Calculated properties

When Ba4HfO12Pb2Sn in I4/mmm, #139 is calculated with r²SCAN (remark: doubtful: it includes the strain energy of another functional's geometry), the mixing energy relative to Ba2HfPbO6 and Ba2SnPbO6 in the P4/mmm structure is -7.217 meV/atom.